We ran r2SCAN on the (0 0 1) surface of rocksalt strontium sulfide in Fm-3m (8.9 Å thin film) (remark: doubtful: it includes the strain energy of another functional's geometry) and found that its surface energy is 0.4 J/m2.
When the (110) surface of rock-salt SrTe in Fm-3m (18.7 Å film) is calculated with PET-OMat-S (machine-learned potential), the surface energy is 0.6 J/m2.
When the (11-20) surface of w-BN in P63mc (6.4 Å film) is calculated with PBEsol, the surface energy is 2.6 J/m2.
We ran PBEsol+D3(BJ) on the (0 0 1) surface of beta-sodium borohydride in P4₂/nmc (14.5 Å thin film) and found that its surface energy is 0.3 J/m2.
When the (0001) surface of hexagonal tantalum disilicide (8.8 Å thin film) is calculated with PET-OMAD-S (machine-learned potential), the surface energy is 2.3 J/m2.
We ran PBEsol on the (1 0 0) surface of intermetallic Fe₂CoNi in I-4m2 (5.2 Å thin film) and found that its surface energy is 2.8 J/m2.
When the (1 0 1) surface of CuO (cupric oxide) in P4₂/mmc (5.0 Å thin film) is calculated with PBE, the surface energy is 0.7 J/m2.
We ran LDA on the (11-20) surface of WC-type NbN in P-6m2 (8.9 Å film) (remark: doubtful: it includes the strain energy of another functional's geometry) and found that its surface energy is 3.3 J/m2.
We ran PET-MAD-S 1.6 (machine-learned potential) on the (0 1 0) surface of iridium copper germanide (IrCuGe₂) in Pnnm (6.6 Å thin film) and found that its surface energy is 1.3 J/m2.
When the (1 0 0) surface of tetragonal hafnium dihydride (5.2 Å thin film) is calculated with LDA (VWN) (remark: doubtful: it includes the strain energy of another functional's geometry), the surface energy is 2.2 J/m2.
We ran PBEsol on the (0 0 1) surface of monoclinic zirconium dioxide in P2₁/c (8.0 Å thin film) (remark: doubtful: it includes the strain energy of another functional's geometry) and found that its surface energy is 1.4 J/m2. As measured, ZrO2 (monoclinic, P21/c) has a mean surface energy of 2.9 J/m² (surface enthalpy, hydrated surface, averaged over facets, calorimetry on nanoparticles).
When the (010) surface of HfSiO4 in Cmmm (13.0 Å film) is calculated with r2SCAN+D3(BJ)-ATM, the surface energy is 1.5 J/m2.
We ran MACE-MPA-0 (machine-learned potential) on the (0 0 1) surface of yttrium indium nitride (YInN₂) in I4₁/amd (7.0 Å thin film) and found that its surface energy is 0.9 J/m2.
When the (1 0 0) surface of TiBrCl in P4/nmm (9.2 Å thin film) is calculated with PBEsol (remark: doubtful: it includes the strain energy of another functional's geometry), the surface energy is 0.3 J/m2.
We ran LDA on the (0 1 0) surface of Ta₂AsP in Imm2 (3.4 Å thin film) (remark: doubtful: it includes the strain energy of another functional's geometry) and found that its surface energy is 2.3 J/m2.
When the (1 1 0) surface of face-centered cubic titanium (18.6 Å thin film) is calculated with WC, the surface energy is 2.2 J/m2. Experimentally, Ti (P63/mmc) has a mean surface energy of 1.7 J/m².